First-principles data

## gas-phase DI channel e⁻ + TaO(OH)3 → 2e⁻ + Ta(OH)3⁺ + O
r2SCAN-D4//ωB97X-D3(BJ) results
remark: not checked against measurements
thermochemical threshold energy at 0 K: 14.44 eV

## electron-impact cracking of Mg(SiH3)Cl gas to MgCl⁺ + SiH3 + 2e⁻
B2GP-PLYP-D3(BJ)//ωB97X-D3(BJ) results
remark: not checked against measurements
thermochemical threshold energy at 0 K: 10.22 eV

## the gas-phase dissociative ionization e⁻ + IrH2F → IrH2⁺ + F + 2 e⁻
B2GP-PLYP-D3(BJ)//ωB97X-D3(BJ) results
remark: not checked against measurements
thermochemical threshold energy at 0 K: 12.78 eV

## gas-phase dissociative electron attachment e⁻ + GaCl2(NMe2) → GaCl(NMe2) + Cl⁻
PBE0-D3(BJ)//ωB97X-D3(BJ) results
remark: not checked against measurements
thermochemical threshold energy at 0 K: 0.78 eV

## gas-phase DI channel e⁻ + ZrH2Cl → 2e⁻ + ZrH2⁺ + Cl
ωB97M-V//ωB97X-D3(BJ) results
remark: not checked against measurements; a structure keeps a stray imaginary mode
thermochemical threshold energy at 0 K: 12.22 eV

## the gas-phase dissociative ionization e⁻ + SnFI2 → SnFI⁺ + I + 2 e⁻
PBE0-D3(BJ)//ωB97X-D3(BJ) results
remark: not checked against measurements
thermochemical threshold energy at 0 K: 10.15 eV

## gas-phase dissociative ionization e⁻ + TaCl4(NEt2) → TaCl3(NEt2) + Cl⁺ + 2 e⁻
ωB97M-V//ωB97X-D3(BJ) results
remark: not checked against measurements
thermochemical threshold energy at 0 K: 16.70 eV

## the gas-phase dissociative ionization e⁻ + Al(GeH3)Cl2 → Al(GeH3)Cl + Cl⁺ + 2 e⁻
ωB97M-V//ωB97X-D3(BJ) results
remark: not checked against measurements
thermochemical threshold energy at 0 K: 18.01 eV

## gas-phase dissociative ionization e⁻ + PHMe2 → PHMe⁺ + CH3 + 2 e⁻
ωB97M-V//ωB97X-D3(BJ) results
remark: not checked against measurements
thermochemical threshold energy at 0 K: 11.66 eV

## dissociative electron ionisation of an isolated TeH(CF3) molecule giving neutral Te(CF3), H⁺ and 2 outgoing electrons
CCSD(T)//ωB97X-D3(BJ) results
remark: not checked against measurements
thermochemical threshold energy at 0 K: 16.34 eV

## dissociative electron ionisation of an isolated LaCl3(NH3) molecule giving neutral LaCl2(NH3), Cl⁺ and 2 outgoing electrons
r2SCAN-D4//ωB97X-D3(BJ) results
remark: not checked against measurements
thermochemical threshold energy at 0 K: 18.52 eV

## gas-phase dissociative ionization e⁻ + SiMe2(OH) → SiMe(OH)⁺ + CH3 + 2 e⁻
B2GP-PLYP-D3(BJ)//ωB97X-D3(BJ) results
remark: not checked against measurements
thermochemical threshold energy at 0 K: 10.28 eV

## electron-induced dipolar dissociation of gaseous SiF2(NH2)2 into SiF2(NH2)⁺ and NH2⁻
CCSD(T)//ωB97X-D3(BJ) results
remark: not checked against measurements
thermochemical threshold energy at 0 K: 11.86 eV

## gas-phase dissociative ionization e⁻ + tmeda → (CH3)2NCH2CH2N(CH2)CH3⁺ + H + 2 e⁻, parent molecule: tetramethylethylenediamine
ωB97M-V//ωB97X-D3(BJ) results
thermochemical threshold energy at 0 K: 8.98 eV

## electron-attachment-induced fragmentation of vapor-phase WCl5 into WCl4⁻ and neutral Cl
r2SCAN-D4//ωB97X-D3(BJ) results
remark: not checked against measurements
thermochemical threshold energy at 0 K: 0.96 eV

## the gas-phase dissociative ionization e⁻ + ZnCl(NSi2H6) → Zn(NSi2H6)⁺ + Cl + 2 e⁻
PBE0-D3(BJ)//ωB97X-D3(BJ) results
remark: not checked against measurements
thermochemical threshold energy at 0 K: 12.64 eV